Computed values

Q: What does r²SCAN+rVV10 give for La_Hf–V_O complex at the 180° (100) domain wall in orthorhombic Pca2_1 HfO2 (with the tetragonal pattern kept and the polar layers in register, charge +1, defect at (0.5, 0, 0.5) and (0.25, -0.25, 0.75) of the non-polar parent's cell, 3-fold O site, one defect per 51 Å² of wall) (remark: the defect changes its form as the wall passes)?
A: The shortest bond of La (in its preferred domain) is 2.18 Å and the Bader charge of La (in its preferred domain) is 2.11 e.

Q: What does r²SCAN+rVV10 give for La in place of Hf at the 180° domain wall on (010) in polar orthorhombic (Pca21) Hf0.5Zr0.5O2 (with the tetragonal pattern reversed and the polar layers in register, which is locally Pbca, cations ordered in planes that alternate along c, at +1% biaxial strain across the polar axis, charge -1, defect at (0, 0, 0) of the non-polar parent's cell, one defect per 53 Å² of wall)?
A: The shortest bond of La (at its best place at the wall) is 2.25 Å, the Bader charge of La (at its best place at the wall) is 2.14 e, the shortest bond of La (in its preferred domain) is 2.24 Å and the Bader charge of La (in its preferred domain) is 2.14 e.